Calculated properties

Calculations on SnSi5C6 in P3m1, #156 (ε_[0001] = +2%, uniaxial) with GGA-PBE yield a V/N of 11.6 Å³/atom. Calculations on CsLiZnF4 in P4/mmm, #123 (6 GPa) with mBJ yield a conduction-band effective mass of 0.70 m0. Calculations on Cd4Se3Te in P3m1, #156 ((0001)-plane biaxial strain: +2.4%, cell clamped out of plane) with PET-OMAD-S (machine-learned potential) yield an elastic strain energy of 10.83 meV/atom and a mean in-plane normal stress in the tension-positive convention of 2.324 GPa. With GGA-PBEsol, we obtain for Sc2NbSbO8 in Cm a VRH shear modulus G of 51.58 GPa, a Hill-averaged Young's modulus of 139.5 GPa, a Poisson's ratio (Hill) of 0.352, a longitudinal acoustic velocity (polycrystalline average) of 7.172 km/s and an aggregate shear-wave velocity V_S of 3.429 km/s. Calculations on InGa2P3 in Cc, #9 with LDA yield a minimum optical phonon frequency ω_min at the Γ point (imaginary modes negative) of 65.71 cm⁻¹. With PBE+D3(BJ), we obtain for ZnHgH3F in Amm2 a ΔH_f of -0.21 eV per atom. Calculations on smithsonite (ZnCO3) in R-3c (+0.5% uniaxial strain along [1-100]) with PET-MAD-S 1.6 (machine-learned potential) yield an elastic strain energy of 0.123 meV/atom and a uniaxial tensile stress (negative in compression) of 0.880 GPa. Calculations on Li2NiMn3O8 in R-3m, #166 (biaxially strained by +0.5% in the (0001) plane) with HSE06 (remark: not the ground state; doubtful: it includes the strain energy of another functional's geometry) yield an elastic strain energy of 2.771 meV/atom. Calculations on Hf3ZrO8 in I-42m, #121 (biaxially strained by -2.4% in the (100) plane) with GGA-PBE yield a mean in-plane normal stress in the tension-positive convention of -10.87 GPa. With GGA-PBE, we obtain for Fe5CoB6 in Amm2 (+3.6% biaxial strain in the (100) plane) a V/N of 8.3 Å³/atom. With PET-OMat-S (machine-learned potential), we obtain for TiNb3C2N2 in R3m a bulk elastic modulus of 275 GPa. Calculations on CaLa2FeO6 in R-3, #148 (ε_[0001] = +0.5%, uniaxial) with PET-OMat-S (machine-learned potential) yield an elastic strain energy of 0.163 meV/atom and a uniaxial tensile stress (negative in compression) of 0.759 GPa. With GGA-PBEsol, we obtain for Zr2NbV2Re in C2/m, #12 a DOS within ~0.2 eV of E_F of 1.129 states/eV per atom. Calculations on an atomically thin sheet of ZrSn3S7Se with HSE03 yield an electron affinity (EA) of 5.82 eV. With PET-OMAD-S+D3(BJ) (machine-learned potential), we obtain for YInAl2N4 in R3m, #160 a VRH shear modulus G of 129.6 GPa, a Hill-averaged Young's modulus of 319.7 GPa, a stiffness matrix element C11 of 394.6 GPa, a stiffness matrix element C12 of 140.9 GPa, a stiffness matrix element C13 of 66.73 GPa and a stiffness matrix element C33 of 462.4 GPa. Calculations on GaAl3O6 in R3, #146 (biaxially strained by +0.75% in the (0001) plane) with LDA yield a minimum optical phonon frequency ω_min at the Γ point (imaginary modes negative) of 219.8 cm⁻¹. Calculations on an atomically thin sheet of WMoS2Te2 (both in-plane lattice constants changed by +4%) with PET-OMat-S (machine-learned potential) yield an elastic strain energy of 34.90 meV/atom and an average in-plane stress σ_2D (+ tensile, − compressive) of 3.793 N/m. Calculations on SrHfI2 in P-3m1, #164 with GGA-PBEsol yield a ρ_calc of 7.722 g/cm³, an avg. NN distance r_NN of 3.067 Å, a lattice constant a of 3.706 Å, a cell parameter along the c axis of 9.402 Å and a ⟨d_NN⟩ (Hf site, 6-fold coordination) of 2.948 Å. Calculations on NbTiS4 in P-3m1, #164 with r2SCAN+D3(BJ) yield a ρ_calc of 3.904 g/cm³, an avg. NN distance r_NN of 2.443 Å, a lattice constant a of 3.385 Å, a cell parameter along the c axis of 11.54 Å and a ⟨d_NN⟩ (Ti site, 6-fold coordination) of 2.412 Å. Calculations on Mg6CuMnO8 in P4/mmm with PBE+U yield a lattice constant a of 4.273 Å and a cell parameter along the c axis of 8.595 Å. Calculations on ThCr2Si2-type YIr2Si2 with GGA-PBE (remark: without LO-TO splitting) yield a highest Γ-point phonon frequency of 481 cm⁻¹. With PET-OMat-S (machine-learned potential), we obtain for Ag2SeTe in R-3m, #166 (remark: without LO-TO splitting) a highest Γ-point phonon frequency of 130 cm⁻¹. With HSE06@PBE, we obtain for In2GaAlS6 in P-6m2, #187 (1.5 GPa) a theoretical band-gap energy of 1.31 eV. Calculations on Na2Sb4O11 in R-3c, #167 (biaxially strained by +2% in the (10-10) plane) with r²SCAN yield a V/N of 12.0 Å³/atom.